{"formula": "initially bare Si0.5Ge0.5(100), with buckled dimers (p(2×2)), after adsorbing 13.1 F per nm²", "case": "1.23 nm² cell", "xc": "r2SCAN+rVV10", "remark": "a rebuilt layer, which a real surface needn't reach; one random arrangement of the alloy", "total number of ruptured back bonds in the cell": 9}
{"formula": "a-InGaZnO (In:Ga:Zn = 1:1:4)", "case": "O atom (bonded to 1 In and 4 Zn; to 1 In and 3 Zn without the defect; 2.76 Å from the defect) at an O vacancy holding two H (charge +2; as one H on metal and a hydroxyl; the missing O was bonded to 1 In and 3 Zn; nearest metals Zn at 1.9 Å, Zn at 2.0 Å, Zn at 2.4 Å, In at 2.6 Å and Ga at 3.1 Å)", "xc": "LAK on r2SCAN geometries", "remark": "such values missed their lab check; a learned potential made the glass", "C_Q(¹⁷O) [MHz]": 3.41}
{"formula": "HNMe2 adsorbed on 4H-SiC(0001), with one H on each top Si atom", "case": "intact molecule, surface coverage 1.02 nm^-2", "xc": "ωB97M-V//r2SCAN+rVV10", "remark": "not checked against measurements", "adsorption energy E_ads (negative = exothermic) [eV]": -0.31}
{"formula": "methylated a-SiO2 representing SiOCH, with surface densities of 2.8 nm⁻² for Si-CH3 and 1.4 nm⁻² for OH", "case": "reaction OH* + BuSH → SBu* + H2O (BuSH = butanethiol), 1.45 nm² supercell", "xc": "r2SCAN+rVV10", "remark": "one patch of a glass that a learned potential made; the slab may have a lower form", "dTS(H–O) of the bond formed in the reaction [Å]": 1.11, "dTS(Si–S) of the bond formed in the reaction [Å]": 2.40, "dTS(S–H) of the bond cleaved in the reaction [Å]": 1.76, "dTS(Si–O) of the bond cleaved in the reaction [Å]": 1.80, "lower limit on the imaginary-mode wavenumber at the TS [cm-1]": 568, "zero-point energy difference between the transition state and the separated reactants [eV]": 0.00}
{"formula": "Al-doped m-HfO2 (P21/c), 6.25 cat% Al, with 1.56% compensating O vacancies", "case": "zero external stress, random alloy modelled by one Hf30Al2O63 SQS", "xc": "DFT-r2SCAN", "mean static relative permittivity at constant strain": 17.3, "smallest principal static relative permittivity, strain-clamped": 14.6, "intermediate principal static κ at fixed strain": 17.7, "highest principal component of the static clamped-strain permittivity": 19.5}
{"formula": "Ti2AlC", "sg": "P6_3/mmc, #194", "case": "bound H–vacancy pair, with the vacancy on the C site,, C vacancy creation plus H insertion beside 6 Ti, chemical potentials set by H2 gas and pure carbon", "xc": "DFT-r2SCAN", "remark": "not checked against measurements", "solution energy without ZPE correction [eV]": 2.65, "zero-point-corrected energy of solution ΔE_sol [eV]": 2.67}
{"formula": "In2O3 (Ia-3) with Sb on 3.12% of the In sites (9.5×10²⁰ cm⁻³)", "case": "periodic array of neutral dopants, site beside 6 O, at the undoped r2SCAN lattice, second-lowest competing form, moved to the site beside 6 O, site symmetry 2", "xc": "DFT-r2SCAN", "remark": "not checked against measurements", "energy relative to the preferred form with site symmetry -3 [eV]": 0.070, "mean nearest-neighbour distance of antimony [Å]": 2.187, "shortest Sb nearest-neighbor distance [Å]": 2.129, "longest bond length around Sb [Å]": 2.231, "shift of Sb away from its nominal lattice site [Å]": 0.02}
{"formula": "gas-phase reaction WOBr3 → WBr3 + O", "xc": "RPBE//PBE0-D3(BJ)", "remark": "not checked against measurements", "reaction enthalpy ΔrH at T = 298 K [kJ mol⁻¹]": 686.6}
{"formula": "a-InGaZnO (In:Ga:Zn = 2:2:1)", "case": "O atom (bonded to 1 In, 1 Ga and 1 Zn at 1.82 to 2.13 Å), no defects, quench #2", "xc": "r2SCAN with semicore states", "remark": "such values missed their lab check; a learned potential made the glass", "C_Q(¹⁷O) [MHz]": 5.33}
{"formula": "CaGa4", "sg": "I4/mmm", "case": "r2SCAN structure", "xc": "DFT-PBEsol", "specific Sharvin conductance, (001) plane [×10¹⁵ S/m²]": 0.214, "specific Sharvin conductance, (100) plane [×10¹⁵ S/m²]": 0.430, "specific Sharvin conductance, (110) plane [×10¹⁵ S/m²]": 0.416, "specific Sharvin conductance, (101) plane [×10¹⁵ S/m²]": 0.406, "specific Sharvin conductance, (111) plane [×10¹⁵ S/m²]": 0.404}
{"formula": "C segregated to the Σ11 (113)[1-10] symmetric tilt GB in face-centred cubic Ir", "case": "interstitial segregant, 1.17 atoms/nm² of boundary", "xc": "LAK + Landauer transport", "remark": "the same calculation in r2SCAN missed its lab check on pure metals' clean boundaries; may not be converged", "solute-induced increase in specific grain boundary resistance [fΩ m²]": 0.020, "ASR (area-specific resistance) [fΩ m²]": 0.320, "mean reflection coefficient for electrons [%]": 39.1, "Landauer conductance per unit area [×10¹⁵ S/m²]": 1.220}
{"formula": "clean Ru(0001)", "case": "tricarbonyl(trimethylenemethane)ruthenium adsorbed on a full inhibitor layer of butylamine (bound by BuNH2 → C4H10N* + ½ H2; 2.5 per nm²), less one molecule per cell,, 1.57 nm² supercell", "xc": "transition-state theory on rev-vdW-DF2//r2SCAN+rVV10", "remark": "not checked against measurements; with estimated vibrations", "Arrhenius parameter Ea of molecular desorption at 250 °C [eV]": 3.41, "log10 k_des (k_des in s⁻¹) for desorption of the intact molecule at 150 °C": -22.5, "log10 k_des (k_des in s⁻¹) for desorption of the intact molecule at 250 °C": -14.7, "log10 k_des (k_des in s⁻¹) for desorption of the intact molecule at 350 °C": -9.4}
{"formula": "cleavage of chlorine from surface-bound SiClF2, with SiF2 and Cl both staying adsorbed, on NbSi2(10-12) terminated by silicon", "xc": "r2SCAN+rVV10//rev-vdW-DF2", "remark": "the same calculation in rev-vdW-DF2 missed its lab check", "reaction barrier measured from the adsorbed reactant [eV]": 0.17}
{"formula": "BHF2* dissociation to BF2* + H* at the (110) surface of tungsten", "xc": "optB88-vdW//rev-vdW-DF2", "remark": "the same calculation in rev-vdW-DF2 missed its lab check", "reaction barrier measured from the adsorbed reactant [eV]": 0.22, "Ea,app (from the gas-phase reactant) [eV]": -0.93}
{"formula": "(0001)-oriented α-Al2O3 with its surface hydroxylated to 15.3 bridging OH per nm²", "case": "C atom (in a molecule with no bond to the surface; bonded to 2 C and N) of intact adsorbed aniline, θ = 0.73 nm⁻²", "xc": "PBEsol ΔSCF on r2SCAN+rVV10 geometries", "EB(C 1s) (adsorbate-free surface E_vac = 0, calibrated to one experimental line) [eV]": 290.77}
{"formula": "gas-phase dissociative electron attachment e⁻ + Ni(MeCp)F → Ni(MeCp) + F⁻", "xc": "B2GP-PLYP-D3(BJ)//ωB97X-D3(BJ)", "remark": "not checked against measurements", "Eth (thermochemical, 0 K) [eV]": 1.33}